Calculated properties

P-type carriers in perrierite-type Sr4Ti5Si4O22 (C2/m) was studied in r2SCAN + spin-orbit coupling (remark: The holes are so heavy that they may hop rather than move in bands, which the calculation assumes), where its highest power factor normalised by the relaxation time at 900 K equals 5.1 ×10¹⁰ W/(m K² s).

Within r2SCAN+rVV10, rhombohedral La2IrS (R-3m) is found to have a Vzz at the Ir nucleus of -11.8 ×10²¹ V/m² and an Ir-site field-gradient asymmetry parameter of 0.00.

Within r2SCAN+U, trigonal RbCr(SO4)2 (P-3) (at 600 K) is found to have a median phonon mean free path for heat conduction of 2.2 nm.

Sr8N4F3 (C2/m) was studied in HSE06, where its computed electronic band gap equals 1.01 eV.

Within HSE06, Ba3ZnRuIrO9 (P-3m1) is found to have a computed electronic band gap of 1.34 eV.

A V(W) center in monoclinic rubidium lanthanum tungstate (C2/m) (site 4i at 0.3 0 0.07, in the growth that favours it most) was studied in r2SCAN with HSE06 band edges, where its defect formation energy ΔHD,q (q = +3, EF = EV) equals 2.60 eV, its defect formation energy ΔHD,q (q = +1, EF = EV) equals 3.91 eV, its defect formation energy ΔHD,q (q = -1, EF = EV) equals 8.11 eV, its defect formation energy ΔHD,q (q = -2, EF = EV) equals 11.24 eV, its defect formation energy ΔHD,q (q = -3, EF = EV) equals 14.19 eV and its defect formation energy ΔHD,q (q = -5, EF = EV) equals 22.68 eV.

193Ir Mössbauer spectroscopy of tetragonal La6Ir4Pd (I-42m) was studied in r2SCAN, where its nuclear quadrupole splitting of Ir equals -2.85 mm/s, its Vzz at the Ir nucleus equals -18.0 ×10²¹ V/m² and its Ir-site field-gradient asymmetry parameter equals 0.40.

Within HSE06 + spin-orbit coupling, electrons in CuGaTe2 (P3m1) is found to have a thermopower at 600 K for a doping level of 1e+18 cm⁻³ of -32 μV K⁻¹, a thermopower at 600 K for a doping level of 1e+19 cm⁻³ of -41 μV K⁻¹, a thermopower at 600 K for a doping level of 1e+20 cm⁻³ of -97 μV K⁻¹ and a thermopower at 600 K for a doping level of 1e+21 cm⁻³ of -81 μV K⁻¹.